Simulation summary

| formula | symmetry | theory | remark | top optical phonon [cm-1] |
|---|---|---|---|---|
| AgCuAl3 | R3m | EAM (force field) | without LO-TO splitting | 292 |
| tantalum tungsten niobium phosphide TaWNb2P4 | Amm2, #38 | PET-OMat-S (machine-learned potential) | without LO-TO splitting | 411 |
| Mn2CoNi5 | Pmmm | PET-OMat-S (machine-learned potential) | without LO-TO splitting | 286 |
| Sc-Ti-Ir compound ScTiIr4 | F-43m, #216 | PET-MAD-S 1.6 (machine-learned potential) | without LO-TO splitting | 291 |